DFT results

triuranium disilicide (U3Si2) in P4/mbm | r2SCAN | largest spin moment within a sphere 2.13 μB | best other order less best altermagnet -32 meV per magnetic atom
EuZrS3 in Pnma | r2SCAN | largest spin moment within a sphere 6.72 μB | best other order less best altermagnet -3.6 meV per magnetic atom